r²SCAN+rVV10 predicts that Al17O21N3 (Cm, No. 8) has a K_0 of 225 GPa. r²SCAN gives CsTa9W4GaBi4 (Pmmm, No. 47) a K_0 of 69 GPa. r²SCAN gives ZnAlPS (Pna2_1, No. 33) a K_0 of 78 GPa. r²SCAN+rVV10 gives BaAgC4 (P6/mmm, No. 191) a K_0 of 88 GPa. r²SCAN gives ZnAlMoO4 (R3m, No. 160) a K_0 of 217 GPa. r²SCAN+rVV10 gives Mg4NiTe4 (R3m, No. 160) a K_0 of 41 GPa. r²SCAN predicts that Zn3Al6SiP4Se8 (I-42m, No. 121) has a K_0 of 59 GPa. LDA gives Ir2Nb9N8 (R3m, No. 160) a K_0 of 340 GPa. r²SCAN predicts that Mn15FeV4N20 (P4/m, No. 83) has a K_0 of 218 GPa. r²SCAN+U predicts that ZnAl2SiO6 (R3) has a K_0 of 248 GPa. r²SCAN predicts that Rb2Cr4O7 (P21/m) has a K_0 of 122 GPa. r²SCAN gives Al35VN36 (P3m1, No. 156) a K_0 of 209 GPa. r²SCAN gives RhAuSn2 (C2/m) a K_0 of 120 GPa. r²SCAN gives CaFe3B2 (P6/mmm, No. 191) a K_0 of 140 GPa. r²SCAN gives SrO2 (I4/mmm, No. 139) a K_0 of 87 GPa. r²SCAN predicts that Al3Cr4TiO12 (R-3, No. 148) has a K_0 of 235 GPa. r²SCAN+rVV10 predicts that chalcopyrite AgAlS2 has a K_0 of 73 GPa. r²SCAN+rVV10 predicts that ThTeSe (Pnma) has a K_0 of 83 GPa. r²SCAN predicts that Ni4Zn2AlGe (Pmmm, No. 47) has a K_0 of 176 GPa. r²SCAN gives Pd3B (P6_322, No. 182) a K_0 of 185 GPa. r²SCAN gives Ba3Ga3PaGe2O14 (P321, No. 150) a K_0 of 87 GPa. r²SCAN predicts that Fe7Al2Si4 (P6/mmm, No. 191) has a K_0 of 155 GPa. r²SCAN+rVV10 predicts that KTlCS3 (Cc, No. 9) has a K_0 of 17 GPa. r²SCAN gives CdIn32Sn8S31 (P1, No. 1) a K_0 of 30 GPa.